PBEsol run on Fe₆In₂SnPb₃ [Imm2] (remark: not the ground state) finished: energy relative to the composition-weighted average of Fe₃InSn₂ and Fe₃InPb₂ in their P6/mmm forms = 3.614 meV per atom, Poisson's ratio (Hill) = 0.269, polycrystalline longitudinal sound velocity = 4.051 km s⁻¹, vt (polycrystal) = 2.279 km s⁻¹, Debye temperature (elastic) = 287.4 K
PBEsol run on Fe₆In₂Sn₃Pb [Imm2] (remark: not the ground state) finished: energy relative to the composition-weighted average of Fe₃InSn₂ and Fe₃InPb₂ in their P6/mmm forms = 3.61 meV per atom, Poisson's ratio (Hill) = 0.261, polycrystalline longitudinal sound velocity = 4.654 km s⁻¹, vt (polycrystal) = 2.646 km s⁻¹, Debye temperature (elastic) = 337.6 K